{"compound": "breaking of the silicon–germanium bond of SiH(OH)2-GeH3, a cluster mimicking SiGe, by the F⁻ anion with the NH4⁺ cation in water", "system": "1 M pre-complexed etchant, +3 explicit H2O, associative route", "method": "PBE0-D3(BJ)/SMD//B3LYP-D4", "remark": "this method missed its lab check; ωB97M-V's barriers for Ge and SiGe are far above those from measured etch rates", "Gibbs energy barrier at 25 °C (largest rise from the reactants or any minimum reached first) [kJ/mol]": 35.1, "log10 of the Eyring rate per bond in s⁻¹ (25 °C, 1 mol/L of preassociated etchant)": 6.6}
{"compound": "an extra Co atom in amorphous MgSiO3", "system": "charge 0, mean over cells' lowest sites", "method": "r2SCAN+rVV10 on r2SCAN geometries", "remark": "not checked against measurements; a learned potential made the glass; the glass settled further in some cells", "solution energy (against bulk Co) [eV]": 2.90, "solution energy (against a free Co atom) [eV]": -2.00}
{"compound": "hydroxylated monoclinic HfO2(-111) with terminal and bridging OH densities of 2.3 and 2.3 nm⁻² respectively", "system": "band of the O-H stretch of hydrogen-bonded OH bonded to two Hf (the higher in wavenumber of 2 such; one mode per cell) at the reacting site after the step O-H* + Si2Cl6 → O-Si(SiCl3)Cl2* + HCl (SiCl3 = trichlorosilyl), 1.3 nm² per periodic cell", "method": "DFT-PBEsol", "remark": "the product may have lower forms", "mean length of the stretching bonds [Å]": 1.001}
{"compound": "reaction Ru(tmm)(CO)3(g) + AlH(CH3)2(g) → RuAl(s) + 2 CH3CCH(g) + 3 CO(g) + 5/2 H2(g)", "system": "tmm: trimethylenemethane", "method": "ωB97M(2) with measured sublimation enthalpies and rev-vdW-DF2's formation energy of the solid", "remark": "the same calculation in ωB97M-V missed its lab check", "reaction enthalpy at 298 K [eV]": 3.73}
{"compound": "Sn(C6H5O7)(OH)2(H2O)⁻ (aq)", "system": "octahedral, singlet, ligand bound by 1 alcohol O and 2 carboxyl O, protonated at carboxyl O; ligand, in any protonation state: citrate", "method": "ωB97M-V/SMD//B3LYP-D4 with no outer waters", "Wiberg bond order from Sn to the ligand's alcohol O": 0.49, "lowest Wiberg bond order from Sn to the ligand's carboxyl O": 0.39, "highest Wiberg bond order from Sn to the ligand's carboxyl O": 0.41, "lowest Wiberg bond order from Sn to hydroxide": 0.63, "highest Wiberg bond order from Sn to hydroxide": 0.64, "Wiberg bond order from Sn to water": 0.28}
{"compound": "BN", "system": "B knock-on, h-BN structure, bonded to 3 N, 192-atom cell, 0 K, r2SCAN+rVV10 lattice parameters, PKA direction [1 -0.49 -0.51 -0.02] in four-index notation, 31° off-bond, 0.1 Å impact parameter on the B atom 2.5 Å ahead", "method": "r2SCAN molecular dynamics", "remark": "not checked against measurements; from the kinematics of one head-on collision with a free atom", "minimum Xe ion energy to give the threshold recoil (for any lasting damage) [eV]": 229, "minimum electron energy to give the threshold recoil (for any lasting damage) [keV]": 254}
{"compound": "alpha-Al2O3", "space_group": "R-3c", "system": "O-site C neighboring Al-site Ca, q = 0, S = 1/2, approximately C1 symmetry", "method": "PBEsol on HSE06 geometries", "remark": "this charge is never the stable one", "net spin on all the Al atoms [electrons]": 0.11, "net spin on all the C atoms [electrons]": 0.58, "net spin on all the Ca atoms [electrons]": 0.01, "net spin on all the O atoms [electrons]": 0.30}
{"compound": "amorphous In-Zn oxide (In:Zn = 2:1)", "system": "O atom (neighbours Zn at 2.06 Å (which has 4 O), In at 2.12 Å (5 O), In at 2.16 Å (5 O), In at 2.52 Å (6 O); 1.9 Å from the defect) at an O vacancy (charge +2; the missing O was bonded to 3 In; nearest metals In at 1.9 Å, In at 2.2 Å, In at 2.5 Å, In at 3.0 Å and In at 3.2 Å), 1 eV broadening, energy scale calibrated to ZnO's measured peak", "method": "r2SCAN with half a core hole", "remark": "not checked against measurements; a learned potential made the glass", "peak cross-section of the O K-edge absorption (1st of 4 peaks) [Mb]": 0.85, "peak cross-section of the O K-edge absorption (2nd of 4 peaks) [Mb]": 1.03, "peak cross-section of the O K-edge absorption (3rd of 4 peaks) [Mb]": 0.50, "peak cross-section of the O K-edge absorption (4th of 4 peaks) [Mb]": 0.48}
{"compound": "AlN(0001) with a 3:4 ratio of adsorbed F to top-layer Al", "system": "surface F atom (bonded to Al; accepting an H bond from O; 0.1 Å below the adsorbate-free surface's top heavy atom) beside intact adsorbed acetylacetone (enol), adsorbate coverage of 1.00 per nm²", "method": "r2SCAN on r2SCAN+rVV10 geometries", "remark": "the slab has an unscreened polarization field; a bond of the surface opens", "Bader charge of F (ground state) [e]": -0.84, "Bader charge of F (with the core hole, counting its charge) [e]": -0.03}
{"compound": "a parallel bilayer of MoSi2N4 sliding from AbBcBbA BcCaCcB to AbBcBbA CaAbAaC stacking", "system": "at +4% biaxial strain, sites lettered from the bottom, anions in capitals", "method": "r2SCAN+rVV10", "remark": "not checked against measurements", "peak interlayer shear stress [MPa]": 632, "2D elastic constant C11 of one layer [N/m]": 445.3, "2D elastic constant C12 of one layer [N/m]": 95.9}
{"compound": "SiH4* → SiH3* + H* on Si-terminated tetragonal WSi2(112) with 14.5 preadsorbed Si atoms/nm²", "system": "slab cell with a surface area of 1.24 nm²", "method": "harmonic transition-state theory on r2SCAN+rVV10//rev-vdW-DF2", "remark": "the same calculation in rev-vdW-DF2 missed its lab check on clean surfaces' barriers; the surface itself rearranges; the layer rearranges into a lower form than its reference; the search may have missed a lower arrangement of the layer", "log10 of the reaction probability per collision from the gas (300 °C)": -2.0}
{"compound": "ScAl", "space_group": "Pm-3m", "system": "Fe diffusion via vacancies, substituting for Sc, as a complex with a vacant Sc site", "method": "RPBE on r2SCAN geometries", "remark": "the same calculation in r2SCAN missed its lab check; may not be converged with the cell's size", "activation energy of diffusion at a fixed vacancy concentration [eV]": 1.07}